compound; symmetry; system; method; remark; result
MoSi2; I4/mmm; randomly placed interstitial O atoms, 12.2 per 100 lattice sites, atoms at rest, averaged over directions; PBEsol + Kubo-Greenwood; "not checked against measurements; the true value may be far higher, owing to localization; it may even be an insulator; the host has few or slow carriers, so it may be off severalfold; a cell changed shape, which a film might not allow; not fully relaxed"; "residual resistivity 883 μΩ cm; residual resistivity per defect concentration 73 μΩ cm per % of sites"
m-hafnium dioxide; -; W dopant on a Hf site, charge -1, spin 3/2, about C1 symmetry, nucleus: W with 7 O at 2.03 to 2.72 Å, part of the defect and with the most spin; HSE06 hybrid DFT; "transition-metal guests' couplings missed their lab check; the orbital term is left out, and may be large; the isotropic part lacks core polarization; in a test radical the isotropic part was over 25% off the all-electron value"; axial ¹⁸³W hyperfine coupling b (A∥ = a + 2b) 1.74 MHz
TiI₄ + CH₃ → TiI₃ + CH₃I (abstraction, gas phase); -; -; ωB97X-D3(BJ); -; "Ti-I distance (reacting bond in the first reactant) 2.49 Å; Ti-I Mayer bond order (reacting bond in the first reactant) 1.33; Hirshfeld charge on the Ti in the first reactant 0.17 e"
gas-phase reaction NbFCl4 → NbCl4 + F; -; -; a collision-limit estimate on PBE0-D3(BJ); not checked against measurements; "log10 of an upper bound on the high-pressure rate constant in s⁻¹ (200 °C) -29.8; log10 of an upper bound on the high-pressure rate constant in s⁻¹ (300 °C) -21.6; log10 of an upper bound on the high-pressure rate constant in s⁻¹ (400 °C) -15.8"
YNi₂Ge₂; I4/mmm, No. 139; single-crystalline, (110) top surface, in-plane current with I ⟂ [11̄1], specularity parameter p = 0 at all surfaces; r2SCAN + a Boltzmann size-effect model; "not checked against measurements; its bulk resistivity comes from a calculation that missed its lab check"; "thin-film resistivity at 295 K (5 nm thick) 36.0 μΩ cm; thin-film resistivity at 295 K (10 nm thick) 30.7 μΩ cm; thin-film resistivity at 295 K (20 nm thick) 28.0 μΩ cm"
transition state of the gas-phase ligand exchange Ti(N(CH3)2)3Cp + AlH3 → TiH(N(CH3)2)2Cp + AlH2(N(CH3)2); -; reaction path with spin multiplicity 1; ωB97X-D3(BJ); -; "Al-N distance (forming bond) 1.83 Å; Al-N Mayer bond order (forming bond) 0.92"
reaction NH3* + F* → NH2* + HF* on Ru(0001) precovered with 5.9 N per nm²; -; 1.02 nm² surface supercell; r2SCAN+rVV10//rev-vdW-DF2; the same calculation in rev-vdW-DF2 missed its lab check on clean surfaces' barriers; "activation barrier from the separately adsorbed reactants 1.34 eV; reverse activation barrier from the separately adsorbed products 0.59 eV; energy of the transition state less that on the clean surface, both relative to the gas 0.40 eV"
C14 ScRu₂; -; (0001) surface orientation, [112̄0] transport direction, no grain boundaries, purely diffuse surface scattering; r2SCAN + a Boltzmann size-effect model; "not checked against measurements; its bulk resistivity comes from a calculation that missed its lab check"; "square-wire resistivity at 295 K (5 nm wide) 99.0 μΩ cm; square-wire resistivity at 295 K (10 nm wide) 86.1 μΩ cm; square-wire resistivity at 295 K (20 nm wide) 79.9 μΩ cm"
NiSi (nickel monosilicide); Pnma, No. 62; Si self-interstitial, after kicking one nickel atom out of its site; RPBE + defect scattering theory; "not checked against measurements; less reliable, as a host atom has left its site"; residual resistivity in the dilute limit (averaged over directions) 28.7 μΩ cm per at.%
amorphous SiO₂ with a surface OH density of 4.1 nm⁻²; -; gain peak (mostly the antisymmetric deformation of CH3 bonded to Si) in the infrared difference spectrum (after less before, reacting groups only, field normal to the surface, 20 cm-1 line width) of the step O-H* + SiMe3Cl → O-SiMe3* + HCl, 1.5 nm² supercell; r2SCAN+rVV10; "not checked against measurements; one small patch, and a learned potential made the glass; the product may have lower forms"; infrared intensity gained (per cell, as that of one line of the same height) 4.4 km/mol
transformation of Si(NH₂)(OSiH₃)₂(NHSiH₃) plus H₂O into SiH₃(NH₂) plus Si(OH)(NH₂)(OSiH₃)₂ under aqueous conditions; -; non-ionized species at 1 mol·L⁻¹ in pure water, solvent not modeled explicitly; LC-ωPBE-D3(BJ)/SMD//B3LYP-D4; checked against only a few measurements; Gibbs energy of reaction at 25 °C -27.2 kJ/mol
β-Si₃N₄(0001) slab carrying 6.0 OH and 6.0 NH surface groups per nm²; -; full inhibitor layer of butanal (bound by butanal + H* → C4H9O*), 1.50 nm² periodic slab, molecular surface concentration 6.0 nm⁻²; ωB97M-V//r2SCAN+rVV10; "r2SCAN+rVV10 missed its lab check on layers' densities and losses; the slab has a lower form; this layer may not form"; "mean reaction energy per molecule -0.81 eV; reaction energy of putting back the most weakly held molecule -0.64 eV"
gas-phase dissociative ionization e⁻ + Si(NH2)(OMe)2 → Si(NH2)(OMe) + OCH3⁺ (rearranged) + 2 e⁻; -; -; PBE0-D3(BJ)//ωB97X-D3(BJ); not checked against measurements; thermochemical threshold energy at 0 K 10.11 eV
amorphous InGaZnO4 (cooled at 3 K/ps); -; "Zn atom (bonded to 4 O; 2.72 Å from the defect) at interstitial H (charge +1; as a hydroxyl; nearest metals In at 2.5 Å, In at 2.7 Å, In at 2.7 Å, Zn at 2.7 Å and Ga at 2.7 Å)"; r2SCAN meta-GGA; "such values missed their lab check; a learned potential made the glass; the sign means little, as η is near 1"; "quadrupole coupling C_Q of ⁶⁷Zn -14.8 MHz; field-gradient asymmetry η 0.92"
amorphous indium zinc oxide with an atomic In:Zn ratio of 2:1; -; "O atom (bonded to 2 In and 1 Zn; 2.97 Å from the defect) at interstitial H (charge -1; as H on metal; nearest metals In at 1.9 Å, In at 2.1 Å, In at 3.6 Å, In at 3.7 Å and In at 3.8 Å)"; r2SCAN meta-GGA; "not checked against measurements; a learned potential made the glass; usually not the lowest form at this charge; without the cell's charged background, about 0.2 eV higher per unit of positive charge; with the core hole its sign may differ"; "initial-state O 1s binding-energy shift (relative to its element's mean in the defect-free film) -0.02 eV; initial-state O 1s binding-energy shift (relative to the same atom without the defect) -0.13 eV"
Si0.5Ge0.5(100)-(2×1), with one H on each dimer atom, then modified (added HF: 0.8 per nm²); -; recoil ejection of F from the surface, kick along the outward normal to the F atom, which has 1 F-Si bond to the surface and lies 0.76 Å below the highest atom, 1.22 nm² cell at 0 K, one trajectory after a recoil of 8.212 eV; r2SCAN molecular dynamics; -; "magnetic moment within the F's atomic spheres (at 6 fs) 0.00 μB; magnetic moment within the F's atomic spheres (at 12.54 fs) 0.00 μB; magnetic moment within the F's atomic spheres (at 18.66 fs) 0.00 μB; magnetic moment within the F's atomic spheres (at 27.06 fs) 0.00 μB; magnetic moment within the F's atomic spheres (at 37.56 fs) 0.32 μB; magnetic moment within the F's atomic spheres (at 49.56 fs) 0.42 μB"